{"compound": "cubic perovskite RbCaH3", "method": "r2SCAN+rVV10", "D_calc [g/cm³]": 2.36, "atomisation energy per atom [eV per atom]": 2.53}
{"compound": "NaMgWN3", "space_group": "C2/m", "method": "DFT-r2SCAN", "D_calc [g/cm³]": 5.76, "atomisation energy per atom [eV per atom]": 4.91}
{"compound": "Cd3 O9 Pb1 Si2", "space_group": "#14", "method": "DFT-r2SCAN", "D_calc [g/cm³]": 6.46, "ΔE vs. competing phases [meV atom⁻¹]": 20, "atomisation energy per atom [eV per atom]": 4.66}
{"compound": "Co1 Ga1 La1", "space_group": "#12", "method": "DFT-r2SCAN", "D_calc [g/cm³]": 7.41, "ΔE vs. competing phases [meV atom⁻¹]": 57, "atomisation energy per atom [eV per atom]": 4.24, "electronic density of states at the Fermi level N(E_F) [per eV per atom]": 0.59}
{"compound": "Hg2 In1 Li1 Te4", "space_group": "#82", "method": "r2SCAN+rVV10", "D_calc [g/cm³]": 6.39, "ΔE vs. competing phases [meV atom⁻¹]": 5, "atomisation energy per atom [eV per atom]": 2.40}
{"compound": "Pt8 Ru1", "space_group": "#139", "method": "DFT-r2SCAN", "D_calc [g/cm³]": 20.09, "ΔE vs. competing phases [meV atom⁻¹]": -1, "atomisation energy per atom [eV per atom]": 5.76, "electronic density of states at the Fermi level N(E_F) [per eV per atom]": 0.92}
{"compound": "Cu1 Lu1 S2", "space_group": "#156", "method": "DFT-PBEsol", "D_calc [g/cm³]": 6.71, "ΔE vs. competing phases [meV atom⁻¹]": -22}
{"compound": "Sr2Si5N8", "space_group": "Pmn21", "method": "r2SCAN+rVV10", "D_calc [g/cm³]": 3.93, "ΔE vs. competing phases [meV atom⁻¹]": -52, "atomisation energy per atom [eV per atom]": 5.88}
{"compound": "Cu2 Mn2 Mo3 O12", "space_group": "#19", "method": "r2SCAN+U", "D_calc [g/cm³]": 4.78, "ΔE vs. competing phases [meV atom⁻¹]": 40}
{"compound": "Al2 As1 Ga3 O10", "space_group": "#148", "method": "r2SCAN+rVV10", "D_calc [g/cm³]": 5.18, "ΔE vs. competing phases [meV atom⁻¹]": 79, "atomisation energy per atom [eV per atom]": 5.30}
{"compound": "Ca5 F1 I1 Si2", "space_group": "#140", "method": "DFT-r2SCAN", "D_calc [g/cm³]": 2.72, "ΔE vs. competing phases [meV atom⁻¹]": 74, "atomisation energy per atom [eV per atom]": 3.74}
{"compound": "Mg2 Pt2 Sb1 Te1", "space_group": "#115", "method": "DFT-r2SCAN", "D_calc [g/cm³]": 9.04, "ΔE vs. competing phases [meV atom⁻¹]": 41, "atomisation energy per atom [eV per atom]": 4.04, "electronic density of states at the Fermi level N(E_F) [per eV per atom]": 0.26}
{"compound": "K2 Ni1 Se4 Sn1", "space_group": "#140", "method": "DFT-r2SCAN", "D_calc [g/cm³]": 4.33, "ΔE vs. competing phases [meV atom⁻¹]": 54, "atomisation energy per atom [eV per atom]": 3.29}
{"compound": "PrMnB4", "space_group": "I4/mmm", "method": "DFT-r2SCAN", "D_calc [g/cm³]": 5.93, "ΔE vs. competing phases [meV atom⁻¹]": 37, "electronic density of states at the Fermi level N(E_F) [per eV per atom]": 0.19}
{"compound": "C22 Cs2 Hg3", "space_group": "#12", "method": "DFT-r2SCAN", "D_calc [g/cm³]": 4.92, "ΔE vs. competing phases [meV atom⁻¹]": 29, "atomisation energy per atom [eV per atom]": 6.35, "electronic density of states at the Fermi level N(E_F) [per eV per atom]": 0.20}
{"compound": "K2 Se2 Zn1", "space_group": "#72", "method": "r2SCAN+rVV10", "D_calc [g/cm³]": 3.49, "ΔE vs. competing phases [meV atom⁻¹]": -46, "atomisation energy per atom [eV per atom]": 3.01}